DFT results

Ge3 Si1 (Cm), Ga substitutional on Ge (site 6 of 9), 5.56% Ga
functional: DFT (PBE)
lattice parameter a: 13.31 angstrom
unit-cell parameter b: 3.991 angstrom
unit-cell parameter c: 11.44 angstrom
average distance from the dopant site to its 4 nearest neighbors: 2.460 angstrom
relative change in volume per atom: -0.061 %

BiSb3SeTe5, sheet
functional: DFT (PBEsol)
lattice parameter a: 4.221 angstrom
unit-cell parameter b: 7.312 angstrom
distance between the outermost atomic planes: 7.365 angstrom

Ge1 Mg4 Si1 (R-3m), Li substitutional on Mg (next to 1 Ge and 3 Si), under +1.6% of biaxial strain in the (0001) plane ({111} on the underlying cubic axes), 25% Li
functional: DFT (PBE)
lattice parameter a: 4.590 angstrom
unit-cell parameter c: 21.74 angstrom
average distance from the dopant site to its 4 nearest neighbors: 2.785 angstrom
relative change in volume per atom: -1.003 %

Ga3 In1 Se2 Te2 (P3m1), Hg substitutional on Ga (next to 1 Ga and 3 Se), 1 in 12
functional: PBE+D3(BJ)
lattice parameter a: 4.019 angstrom
unit-cell parameter c: 16.38 angstrom
average distance from the dopant site to its 4 nearest neighbors: 2.675 angstrom
relative change in volume per atom: -0.111 %

InGaAl2O6 (Cm), Cd substituting for In, 25% Cd
functional: DFT (PBE)
lattice parameter a: 12.51 angstrom
unit-cell parameter b: 3.095 angstrom
unit-cell parameter c: 5.931 angstrom
average distance from the dopant site to its 6 nearest neighbors: 2.246 angstrom
relative change in volume per atom: 0.185 %

Mo5 W1 (P4/mmm)
functional: DFT (PBEsol)
lattice parameter a: 3.135 angstrom
unit-cell parameter c: 9.407 angstrom

HfZr5N6 (Pmmm), P substituting for N (site 4 of 4), 1 in 12
functional: DFT (PBEsol)
lattice parameter a: 3.247 angstrom
unit-cell parameter b: 4.605 angstrom
unit-cell parameter c: 9.807 angstrom
average distance from the dopant site to its 6 nearest neighbors: 2.452 angstrom
relative change in volume per atom: 4.300 %

CoCuAl2 (P4/mmm)
functional: DFT (PBEsol)
lattice parameter a: 2.853 angstrom
unit-cell parameter c: 5.926 angstrom
crystallographic density Dx: 6.075 g/cm³
avg. NN distance rNN: 2.477 angstrom
shortest interatomic contact: 2.450 angstrom

pyrite-type PtBi₂, Zn substitutional on Pt, 12.5% Zn
functional: DFT (PBE)
lattice parameter a: 6.860 angstrom
average distance from the dopant site to its 6 nearest neighbors: 2.889 angstrom
relative change in volume per atom: 0.899 %

N1 Ti1 (I4/mmm), under -1% of biaxial strain in the (001) plane
functional: DFT (PBEsol)
lattice parameter a: 2.945 angstrom
unit-cell parameter c: 4.226 angstrom

zinc-blende ZnSe (F-43m)
functional: DFT (PBE)
lattice parameter a: 5.727 angstrom
crystallographic density Dx: 5.105 g/cm³
avg. NN distance rNN: 2.480 angstrom
shortest interatomic contact: 2.480 angstrom
observed: a = 5.67 Å (cubic), density = 5.264 g/cm³ (sphalerite)

Pb4S3Se (P4/mmm), P substituting for S (site 1 of 2), 1 in 12
functional: DFT (PBEsol)
lattice parameter a: 4.189 angstrom
unit-cell parameter c: 11.91 angstrom
average distance from the dopant site to its 6 nearest neighbors: 2.903 angstrom
relative change in volume per atom: -0.803 %